1. PtCdSb3 (No. 107), freestanding sheet, 3-layer: PBE+D3(BJ) ⟨dNN⟩ 2.838 Å, distance between the outermost atomic planes 22.08 Å, average interlayer spacing 8.194 Å
2. (11-20) CuPt-ordered In2PAs surface, slab thickness = 6.3 Å: PBEsol surface energy 0.64 J m-2